Calculated properties

compound	space group	system	theory	remark	e²qQ/h for ⁶⁹Ga [MHz]	spin density integrated over the atom's Voronoi cell [electrons]
wurtzite GaN	P63mc	Mg on Ga's site next to Zn on Ga's site, charge 0, spin 1, about Cs symmetry, nucleus: Ga with 4 N at 1.93 to 1.95 Å, 3.76 Å from the atom with the most spin, mean of 2 alike	PBEsol on HSE06 geometries	probably depends on the cell's size; not a gapped ground state in this method	-5.84	0.000